Crystal, Space group, Case, Method, Remark, Result
TaTe2, -, "V substituting for Ta in a sheet, 1 in 12", PBEsol, "doubtful: the moment doesn't fit the electron count, so bands are partly filled on this k-mesh", total spin moment ms of the cell 3.22 μ_B; largest single-site spin moment (m_max) 1.447 μ_B
K₄Cu₈Nb₄TeSe₁₅, Cm, -, HSE06, -, cell length a 11.50 Å; lattice parameter b 15.63 Å; length of lattice vector c 10.19 Å
BaRhAl₆, P4/mmm, "neutral Rh vacancy, supercell of 32 atoms", PBEsol, -, electronic density of states near the Fermi level (within about 0.4 eV) 0.373 states/eV per atom
Cu2SnS3, Cc, "Bi substituting for S (site 3 of 3), 1 in 18", MACE-MPA-0+D3(BJ) (machine-learned potential), -, substitution energy E_sub 1.8 eV
Rh₃PtGa₂, P2/m, "neutral Rh on the Ga site, supercell of 24 atoms", PBEsol, -, electronic density of states near the Fermi level (within about 0.4 eV) 0.851 states/eV per atom
Pd3NiSn6, P21/c, "neutral Sn interstitial, 40-atom cell, from the pure elements", PBEsol, -, formation enthalpy 0.6 eV
SrPd₂GaSi(100) slab, P4/nmm, thickness t = 6.4 Å, PBEsol, -, theoretical band-gap energy 0.0 eV
InSbS₃, C2/m, "two-dimensional structure, 1L nanosheet", HISS, -, theoretical minimum vertical band gap 2.528 eV; orientationally averaged effective hole mass (harmonic average) 0.749 m_e
HfZr₅C₅, P1̄, "neutral Zr vacancy (site 1 of 3), supercell of 33 atoms", vdW-DF2, -, electronic density of states near the Fermi level (within about 0.4 eV) 0.346 states/eV per atom
MnPt₃O₈, -, "neutral O vacancy (next to 1 Mn and 2 Pt) in a sheet, supercell of 36 atoms", PBEsol, not the ground state, VBM depth below vacuum 7.0 eV
K₂Cu₂GeS₄, P2/c, "substitutional Cs on the K site (site 2 of 2), 1 of 8 replaced", r2SCAN, -, cell length a 7.163 Å; lattice parameter b 5.379 Å; length of lattice vector c 11.14 Å; average bond length at the dopant site (18 nearest neighbors) 3.669 Å; change in cell volume per atom 2.068 %
Mg₂Zn₅O₇, Cm, "neutral O vacancy (site 4 of 7), 28-atom simulation cell, with respect to the elemental phases", r2SCAN, -, formation enthalpy 4.6 eV
SnGe₅Si₈, R3m, "neutral interstitial Ge, supercell of 42 atoms", optB88-vdW, -, electronic density of states near the Fermi level (within about 0.4 eV) 0.128 states/eV per atom
CaTl₂PbBr₆, R3, -, TPSS, -, volume 38 Å^3/atom
GeSi₅, Pmn2₁, "substitutional N on the Ge site, 1 of 4 replaced", r2SCAN, -, substitution energy E_sub 1.4 eV
Fe₂Ge(101) slab, I4/mmm, thickness t = 11.3 Å, HISS, -, electronic density of states near the Fermi level (within about 0.2 eV) 0.237 states/eV per atom; spin polarization near the Fermi level -15.50 %; largest single-site spin moment (m_max) 3.152 μ_B